First-principles data

indium gallium oxide (amorphous, 2 In per 1 Ga), O atom (bonded to 1 In and 2 Ga; 3.47 Å from the defect) at an O vacancy (charge +2; the missing O was bonded to 2 In and 2 Ga; nearest metals In at 1.8 Å, Ga at 2.1 Å, In at 2.2 Å, Ga at 2.6 Å and Ga at 3.4 Å) | HSE06 on r2SCAN geometries (remark: such values missed their lab check; a learned potential made the glass; includes a lasting rearrangement of the glass) | ¹⁷O QCC (C_Q): -3.83 MHz